Computed values

compound; symmetry; system; theory; mean electron effective mass [m_e]; experiment
ordered MgSi0.25Ge0.75N2; P1; -; mBJ; 0.35; -
SnGe6SeTe6; Cm; +1.5% uniaxial strain along [100]; DFT-PBEsol; 0.26; -
indium gallium aluminum nitride In2GaAl3N6; Cm; biaxially strained by -1.5% in the (001) plane; DFT-PBEsol; 0.21; -
InAsO4; P3121; (0001) plane strained biaxially by +2.4%, remaining dimensions unchanged; DFT-PBEsol; 0.39; -
zinc-blende BP; F-43m; -; DFT-r2SCAN; 0.30; electron mass = 0.67 m_e (zincblende, 300 K)
ordered Sn0.5Ge1.5SiN4; Pm; -; DFT-r2SCAN; 0.31; -
ordered Sn0.25Si0.75C; P-43m; -1.6% strain applied along the [111] axis; DFT-r2SCAN; 0.50; -
lithium zinc tin sulfide Li2ZnSnS4; I-42m; -; optB88-vdW; 0.26; -